DFT-r2SCAN gives BaCuAlP2 (Cmme) an electrons per atom (filled shells, Ba 5p) of 6.0, a band centre from the valence band top (filled shells, Ba 5p) of -13.86 eV, an electrons per atom (filled shells, Cu 3d) of 9.8, a band centre from the valence band top (filled shells, Cu 3d) of -2.29 eV, an electrons per atom (filled shells, Al 3p) of 1.9 and an electrons per atom (filled shells, P 3p) of 4.4. DFT-r2SCAN gives CsBiO3 (cesium bismuth oxide) (R-3, #148) an electrons per atom (filled shells, O 2p) of 5.0 and a band centre from the valence band top (filled shells, O 2p) of -1.25 eV. DFT-r2SCAN predicts that intermetallic Ni2RuRh (I-4m2, #119) has an electrons per atom (filled shells, Ni 3d) of 8.8, a band centre from the Fermi level (filled shells, Ni 3d) of -2.00 eV, an electrons per atom (filled shells, Ru 4d) of 7.3, a band centre from the Fermi level (filled shells, Ru 4d) of -3.18 eV, an electrons per atom (filled shells, Rh 4d) of 8.2 and a band centre from the Fermi level (filled shells, Rh 4d) of -3.47 eV. r2SCAN+U predicts that Mn2HfSnO6 (manganese hafnium tin oxide) (R3, #146) has an electrons per atom (filled shells, Sn 5p) of 0.9, a band centre from the valence band top (filled shells, Sn 5p) of -5.06 eV, an electrons per atom (filled shells, O 2p) of 5.1 and a band centre from the valence band top (filled shells, O 2p) of -3.34 eV. DFT-r2SCAN predicts that Na2ZrSeS2 (C2/m, #12) has an electrons per atom (filled shells, Zr 4d) of 2.5, an electrons per atom (filled shells, Se 4p) of 5.0, a band centre from the valence band top (filled shells, Se 4p) of -1.54 eV, an electrons per atom (filled shells, S 3p) of 4.9 and a band centre from the valence band top (filled shells, S 3p) of -2.04 eV. r2SCAN+rVV10 gives C22H19NOSe (P1) an electrons per atom (filled shells, N 2p) of 2.9, a band centre from the valence band top (filled shells, N 2p) of -5.83 eV, an electrons per atom (filled shells, Se 4p) of 4.3 and a band centre from the valence band top (filled shells, Se 4p) of -1.15 eV. DFT-r2SCAN gives Ba2AlGe2 (barium aluminum germanide) (Ibam, #72) an electrons per atom (filled shells, Ge 4p) of 3.7 and a band centre from the Fermi level (filled shells, Ge 4p) of -1.52 eV. r2SCAN+rVV10 gives C16H10AgF6N4O2Sb (P-1) an electrons per atom (filled shells, H 1s) of 0.6, a band centre from the valence band top (filled shells, H 1s) of -5.95 eV, an electrons per atom (filled shells, F 2p) of 5.6 and a band centre from the valence band top (filled shells, F 2p) of -4.45 eV. r2SCAN+rVV10 predicts that Tl3InBr6 (thallium indium bromide) (P42/m, #84) has an electrons per atom (filled shells, Br 4p) of 5.3 and a band centre from the valence band top (filled shells, Br 4p) of -1.44 eV. DFT-r2SCAN gives intermetallic Hf2Zr3Ga3 (P63/mcm, #193) an electrons per atom (filled shells, Ga 4p) of 2.5 and a band centre from the Fermi level (filled shells, Ga 4p) of -1.88 eV. DFT-r2SCAN predicts that Tl5IF8 (I-4, #82) has an electrons per atom (filled shells, F 2p) of 5.5 and a band centre from the valence band top (filled shells, F 2p) of -3.44 eV. DFT-r2SCAN gives Ca3MgCu3 (P21/m) an electrons per atom (filled shells, Cu 3d) of 9.9 and a band centre from the Fermi level (filled shells, Cu 3d) of -3.12 eV. r2SCAN+rVV10 gives Y6Sn2SbTe3 (C2/m, #12) an electrons per atom (filled shells, Sb 5s) of 1.5, a band centre from the Fermi level (filled shells, Sb 5s) of -9.79 eV, an electrons per atom (filled shells, Sb 5p) of 3.9, a band centre from the Fermi level (filled shells, Sb 5p) of -2.84 eV, an electrons per atom (filled shells, Te 5s) of 1.7 and a band centre from the Fermi level (filled shells, Te 5s) of -12.41 eV. DFT-r2SCAN predicts that Co2Sb3Te (Pm, #6) has an electrons per atom (filled shells, Te 5s) of 1.8, a band centre from the Fermi level (filled shells, Te 5s) of -11.91 eV, an electrons per atom (filled shells, Te 5p) of 4.1 and a band centre from the Fermi level (filled shells, Te 5p) of -3.76 eV. DFT-r2SCAN gives TiCrSi2 (Pbam) an electrons per atom (filled shells, Ti 3d) of 3.0, a band centre from the Fermi level (filled shells, Ti 3d) of -2.20 eV, an electrons per atom (filled shells, Cr 3d) of 5.5, a band centre from the Fermi level (filled shells, Cr 3d) of -2.17 eV, an electrons per atom (filled shells, Si 3p) of 2.9 and a band centre from the Fermi level (filled shells, Si 3p) of -3.99 eV. DFT-r2SCAN gives intermetallic SrZrRh (P4/nmm, #129) an electrons per atom (filled shells, Zr 4d) of 3.1, a band centre from the Fermi level (filled shells, Zr 4d) of -2.19 eV, an electrons per atom (filled shells, Rh 4d) of 8.5 and a band centre from the Fermi level (filled shells, Rh 4d) of -2.78 eV.